Computed values

compound; symmetry; observed; functional; result
sodium indium tungstate; P2/c; density = 7.01 g/cm³ (single crystal); r2SCAN; "ΔE_hull 0.0 meV atom⁻¹; cohesion energy 5.78 eV atom⁻¹; mass per unit volume 7.10 g/cm3; ΔE_f with SOC -2.254 eV atom⁻¹"
NbMn4Ir; F-43m; -; r2SCAN; "V_zz at the Nb nucleus -1.17 ×10²¹ V/m²; η of the EFG at Nb 0.00; magnitude of the Nb quadrupole coupling constant 9.06 MHz; frequency of the uppermost Nb NQR line 1.51 MHz; V_zz at the Mn nucleus 1.38 ×10²¹ V/m²; η of the EFG at Mn 0.34"